Calculated properties

Crystal; System; Functional; Remark; Result
shorted metal/GaN/metal structure ((0001)-oriented wurtzite film, Zr(0001) electrodes); 8 cation planes thick, hcp Zr strained to fit the film, single domain, at the interface that the polarization points away from; r²SCAN+rVV10; "not checked against measurements; an electrode reconstructed; an interface reacted"; "area-normalised count of contacts from film nitrogen to electrode zirconium 68.5 per nm²; shortest distance from a film nitrogen atom to an electrode zirconium atom 2.23 Å; average N(film)–Zr(electrode) bond length 2.25 Å; area-normalised count of contacts from film gallium to electrode zirconium 34.2 per nm²; shortest distance from a film gallium atom to an electrode zirconium atom 2.84 Å; average Ga(film)–Zr(electrode) bond length 2.85 Å"
a shorted capacitor of wurtzite Al0.67Sc0.33N (0001) between N-ended ZrN(111) electrodes; 8 cation planes thick, ordered alloy with zigzag chains of the rarer cation, rock-salt ZrN strained to fit the film, abrupt single-domain model, at the interface that the polarization points away from; r²SCAN+rVV10; "not checked against measurements; an electrode reconstructed"; "area-normalised count of contacts from film nitrogen to electrode zirconium 7.2 per nm²; shortest distance from a film nitrogen atom to an electrode zirconium atom 2.10 Å; average N(film)–Zr(electrode) bond length 2.10 Å; area-normalised count of contacts from film aluminum to electrode zirconium 14.5 per nm²; shortest distance from a film aluminum atom to an electrode zirconium atom 3.32 Å; average Al(film)–Zr(electrode) bond length 3.35 Å"